Simulation summary

Calculations on a Ga atom (with a share of the trapped electrons; neighbours O at 1.91, 1.93 and 1.94 Å; nearest metal Ga at 2.65 Å; 1.49 Å from the defect) at an O vacancy (charge 0; the missing O was bonded to 2 Ga and 1 Zn; nearest metals Ga at 1.4 Å, Ga at 1.5 Å, Zn at 2.1 Å, Zn at 3.1 Å and Ga at 3.1 Å) in a-GaZnO (Ga:Zn = 2:1) with LAK on r2SCAN geometries (remark: such values missed their lab check; a learned potential made the glass) yield a ⁷¹Ga C_Q of 25.1 MHz and an EFG asymmetry parameter η of 0.53.
With LAK on r2SCAN geometries, we obtain for a Ga atom (bonded to 4 O at 1.80 to 1.90 Å) in a-InGaO (In:Ga = 1:5) (quenched structure 8, no defects) (remark: such values missed their lab check; a learned potential made the glass) a ⁷¹Ga C_Q of 18.8 MHz.
Calculations on a Ga atom (bonded to 4 O; 3.70 Å from the defect) at interstitial H (charge -1; as a hydroxyl; nearest metals Ga at 2.4 Å, Ga at 2.5 Å, Ga at 2.6 Å, Ga at 2.6 Å and Ga at 2.9 Å) in a-GaZnO (Ga:Zn = 5:1) with HSE06 on r2SCAN geometries (remark: such values missed their lab check; a learned potential made the glass; metals trap two of the electrons; includes a lasting rearrangement of the glass) yield a ⁷¹Ga C_Q of 22.5 MHz.
Calculations on a Ga atom (bonded to 4 O; 3.62 Å from the defect) at an O vacancy (charge +2; the missing O was bonded to 1 Ga and 2 Zn; nearest metals Zn at 2.5 Å, Zn at 2.5 Å, Ga at 2.8 Å, Ga at 3.1 Å and Ga at 3.4 Å) in a-GaZnO (Ga:Zn = 1:1) with r²SCAN (remark: such values missed their lab check; a learned potential made the glass; includes a lasting rearrangement of the glass) yield a ⁷¹Ga C_Q of -14.9 MHz and an EFG asymmetry parameter η of 0.61.
Calculations on a Ga atom (bonded to 5 O; to 4 O without the defect; 2.48 Å from the defect) at an O vacancy holding two H (charge +2; as one H on metal and a hydroxyl; the missing O was bonded to 2 Ga and 1 Zn; nearest metals Ga at 1.8 Å, Ga at 1.9 Å, Zn at 2.6 Å, Ga at 2.9 Å and Ga at 3.7 Å) in amorphous In-Ga-Zn oxide (In:Ga:Zn = 1:4:1) with LAK on r2SCAN geometries (remark: such values missed their lab check; a learned potential made the glass) yield a ⁷¹Ga C_Q of 13.3 MHz.
Calculations on a Ga atom (bonded to 4 O; 3.50 Å from the defect) at interstitial H (charge -1; as H on metal; nearest metals Ga at 1.5 Å, In at 2.7 Å, Ga at 2.8 Å, Ga at 3.5 Å and Ga at 3.6 Å) in a-InGaO (In:Ga = 1:2) with HSE06 on r2SCAN geometries (remark: such values missed their lab check; a learned potential made the glass; usually not the lowest form at this charge; includes a lasting rearrangement of the glass) yield a ⁷¹Ga C_Q of -22.0 MHz.
Calculations on a Ga atom (bonded to 6 O; 3.70 Å from the defect) at interstitial H (charge -1; as H on metal; nearest metals Ga at 1.6 Å, Ga at 2.8 Å, Ga at 2.9 Å, Ga at 3.0 Å and Ga at 3.2 Å) in amorphous Ga$_{2}$O$_{3}$ (a-Ga$_{2}$O$_{3}$) with LAK on r2SCAN geometries (remark: such values missed their lab check; a learned potential made the glass; usually not the lowest form at this charge) yield a ⁷¹Ga C_Q of -19.8 MHz.